{"formula": "LaNiIn₄(112)", "sg": "Cmcm, no. 63", "case": "In-terminated, with Ni beneath", "xc": "r2SCAN", "shift of the outer In atoms toward the vacuum, relative to the slab midplane [Å]": -0.03}
{"formula": "Eu₃Ag₂(110)", "sg": "P4/mbm, no. 127", "case": "terminated by half a plane of Eu, with Eu beneath", "xc": "r2SCAN", "surface formation energy [J/m^2]": 0.7}
{"formula": "ZnAlON", "sg": "Pmc21", "case": "C on N's site", "xc": "r2SCAN with HSE06 band edges", "full width at half maximum of the emission band at 300 K for hole capture at charge -1 [eV]": 0.51}
{"formula": "La₂Nd₂H", "sg": "P4/mmm, no. 123", "case": "point defect V_Nd⁰, 1a site (0, 0, 0), Nd-rich conditions", "xc": "r2SCAN+rVV10", "formation enthalpy [eV]": 1.5}
{"formula": "bixbyite In₂O₃", "sg": "Ia-3, no. 206", "case": "Hf_In-C_O pair", "xc": "r2SCAN", "remark": "C_O–Hf_In(+2) has rearranged away from the named sites", "(0/+2) thermodynamic transition level above the valence band edge [eV]": 1.66}
{"formula": "BaZn₂(PO₄)₂", "sg": "P2₁/c, no. 14", "case": "point defect V_Ba", "xc": "r2SCAN with HSE06 band edges", "remark": "further charges may be stable", "photoluminescence linewidth at 300 K for recombination of a conduction-band electron with the defect in charge state -1 [eV]": 0.79}
{"formula": "BaTaF₇", "sg": "Pa-3, no. 205", "case": "point defect Mo_Ta", "xc": "HSE06", "(0/+1) thermodynamic transition level above the valence band edge [eV]": 3.80, "(0/+1) thermodynamic transition level below the conduction band edge [eV]": 4.26, "(-1/0) thermodynamic transition level above the valence band edge [eV]": 5.18, "(-1/0) thermodynamic transition level below the conduction band edge [eV]": 2.88}
{"formula": "Sc₃Pt₂Au(100)", "sg": "P4/mmm, no. 123", "case": "terminated by half a plane of Pt₂Au, with 3 Sc beneath", "xc": "r2SCAN", "average surface stress (fxx + fyy)/2 (positive in tension) [N/m]": 1.3}